interfacial Pt in the coincidence cell of Cu(111) on Ta-terminated trigonal Ta₂N(0001), one solute atom per 0.72 nm², matched at 13:9 surface cells, rotated by 13.9°, Ta2N strained by -1.2% and -1.2% | RPBE (remark: the same calculation in r2SCAN missed its lab check; an idealized interface, with no sites tried inside the Ta2N; the conductor would break within itself first) | Rice-Wang strengthening energy per solute atom (positive = strengthening, negative = embrittling), solute remaining on the Ta₂N surface -0.49 eV
Ti-site Ta at the (131) twin boundary in the C54 phase of TiSi₂, one solute atom per 0.73 nm², with a the shortest axis and c the longest | GGA-PBEsol (remark: not checked against measurements) | free-surface minus interface segregation energy per solute atom (Rice-Wang, negative = embrittling), with the most stable site on either fracture surface -0.02 eV
substitutional W on Al sites at the RuAl(110)/TiN(111) interface (N-terminated TiN), one solute atom per 1.64 nm², matched at 13:21 surface cells, rotated by 11.3°, TiN strained by 1.7% and -1.2% | r²SCAN (remark: this method missed its lab check; an idealized interface, with no sites tried inside the TiN; the host has moments that may be an artifact) | Rice-Wang strengthening energy per solute atom (positive = strengthening, negative = embrittling), solute remaining on the RuAl surface -0.11 eV | shift in the work of separation per unit interface area due to segregation, for cleavage leaving the solute on RuAl -0.01 J/m²
Co in place of Si at the coincidence-lattice heterointerface of C54 TiSi₂(001) and Si-terminated 3C-SiC(111), one solute atom per 0.59 nm², matched at 3:7 surface cells, rotated by 10.7°, SiC strained by 1.6% and 1%, with a the shortest axis and c the longest | GGA-PBEsol (remark: the same calculation in r2SCAN missed its lab check; an idealized interface, with no sites tried inside the SiC; includes a transfer of charge that parted faces wouldn't have) | Rice-Wang strengthening energy per solute atom (positive = strengthening, negative = embrittling), solute remaining on the SiC surface 2.36 eV
V segregant at the N-terminated Cu(111)/TiN(111) coincidence interface, one solute atom per 0.66 nm², matched at 4:3 surface cells, rotated by 30°, TiN strained by -2.4% and -2.4% | RPBE (remark: the same calculation in r2SCAN missed its lab check; an idealized interface, with no sites tried inside the TiN; the two sides sheared, so it depends on the coverage) | effect of solute on work of separation, per solute atom, Rice-Wang (positive = cohesion-enhancing, negative = embrittling), Cu-side fracture surface carrying the solute 2.32 eV
Rh solute atom in the [001]-tilt Σ5 (310) symmetric grain boundary of bcc Mo, one solute atom per 0.78 nm² | GGA-PBEsol (remark: only its sign in r2SCAN was checked against measurements) | change in Griffith work of interfacial separation per solute atom (Rice-Wang, negative if embrittling), solute kept at the site where cleavage finds it -0.55 eV
Ta substituting for Al at the Σ3 (111)[1-10] symmetric tilt grain boundary in IrAl with the CsCl structure, one solute atom per 0.62 nm² | GGA-PBEsol (remark: not checked against measurements; the fracture surfaces are metastable) | free-surface minus interface segregation energy per solute atom (Rice-Wang, negative = embrittling), with the most stable site on either fracture surface 0.41 eV
Ti substituting for Al at the coincidence interface of Al-terminated θ-CuAl2(001) with Ti(0001), one solute atom per 1.08 nm², matched at 3:15 surface cells, rotated by 15°, Ti strained by 0.1% and -3.6% | r²SCAN (remark: this method missed its lab check; an idealized interface, with no sites tried inside the Ti; the partner has distorted; the host has moments that may be an artifact; the interface was relaxed in a higher electronic state; the conductor would break within itself first; the fracture surfaces are metastable) | Rice-Wang strengthening energy per solute atom (positive = strengthening, negative = embrittling), solute remaining on the CuAl₂ surface 0.28 eV | shift in the work of separation per unit interface area due to segregation, for cleavage leaving the solute on CuAl₂ 0.04 J/m²
As substituting for Si at the coincidence interface of Si-terminated NiSi2(111) with Ta-terminated WC-type TaN(0001), one solute atom per 0.88 nm², matched at 7:12 surface cells, rotated by 10.9°, TaN strained by -1% and -1% | r²SCAN (remark: this method missed its lab check; an idealized interface, with no sites tried inside the TaN; the host has moments that may be an artifact; the conductor would break within itself first) | Rice-Wang strengthening energy per solute atom (positive = strengthening, negative = embrittling), solute remaining on the TaN surface -2.38 eV | shift in the work of separation per unit interface area due to segregation, for cleavage leaving the solute on TaN -0.43 J/m²
interstitial nitrogen at the (114)/[1-10] symmetric tilt boundary in MoSi₂ (C11b structure), one solute atom per 0.81 nm² | RPBE (remark: not checked against measurements; the fracture surfaces are metastable) | change in Griffith work of interfacial separation per solute atom (Rice-Wang, negative if embrittling), solute kept at the site where cleavage finds it -1.69 eV
W-for-Si substitutional defect at the coincidence heterointerface between C54 TiSi₂(001) and bcc Ta(110), one solute atom per 1.18 nm², matched at 6:15 surface cells, rotated by 10.7°, Ta strained by 1.6% and 0.2%, with a the shortest axis and c the longest | GGA-PBEsol (remark: the same calculation in r2SCAN missed its lab check; an idealized interface, with no sites tried inside the Ta; the conductor would break within itself first) | Rice-Wang strengthening energy per solute atom (positive = strengthening, negative = embrittling), solute remaining on the TiSi₂ surface 0.42 eV
Cl substituted at Co sites of the B20 CoSi(001)/bcc Ta(110) coincidence interface, one solute atom per 1.15 nm², matched at 6:15 surface cells, rotated by 1°, Ta strained by 2.7% and -3.2% | r²SCAN (remark: this method missed its lab check; an idealized interface, with no sites tried inside the Ta; r2SCAN probably overstates its magnetism; the host has moments that may be an artifact; the interface was relaxed in a higher electronic state; the conductor would break within itself first) | effect of solute on work of separation, per solute atom, Rice-Wang (positive = cohesion-enhancing, negative = embrittling), Ta-side fracture surface carrying the solute -4.80 eV | ΔW_sep per unit area, solute staying with the Ta slab on separation -0.67 J/m²
Sn substitution for Ni at the coincidence-lattice interface between NiAl(110) and O-terminated α-quartz SiO₂(0001), one solute atom per 1.74 nm², matched at 15:8 surface cells, rotated by 30°, SiO2 strained by 2.9% and 0.8% | r²SCAN (remark: this method missed its lab check; an idealized interface, with no sites tried inside the SiO2; the partner has distorted; the conductor would break within itself first; the fracture surfaces are metastable; the bare oxygen-rich face may have a lower form) | Rice-Wang strengthening energy per solute atom (positive = strengthening, negative = embrittling), solute remaining on the NiAl surface -0.70 eV | shift in the work of separation per unit interface area due to segregation, for cleavage leaving the solute on NiAl -0.06 J/m²
Pt at the Σ11 (113)[1-10] symmetric tilt grain boundary in fcc Rh, one solute atom per 0.84 nm² | r²SCAN (remark: only its sign was checked against measurements) | free-surface minus interface segregation energy per solute atom (Rice-Wang, negative = embrittling), with the most stable site on either fracture surface -0.23 eV | segregation-induced change in ideal work of fracture per unit area, solute at its most stable site on either fracture surface -0.04 J/m²
titanium substituting for scandium at the coincidence interface of Al₃Sc(111) with Si-terminated zinc-blende (3C) SiC(111), one solute atom per 1.16 nm², matched at 4:13 surface cells, rotated by 13.9°, SiC strained by 4.1% and 4.1% | RPBE (remark: the same calculation in r2SCAN missed its lab check; an idealized interface, with no sites tried inside the SiC; the conductor would break within itself first) | Rice-Wang strengthening energy per solute atom (positive = strengthening, negative = embrittling), solute remaining on the Al₃Sc surface 0.55 eV
Si solute at the Σ13 (510)/[001] symmetrical tilt grain boundary of fcc Al, one solute atom per 1.22 nm² | RPBE (remark: only its sign in r2SCAN was checked against measurements) | free-surface minus interface segregation energy per solute atom (Rice-Wang, negative = embrittling), with the most stable site on either fracture surface -0.08 eV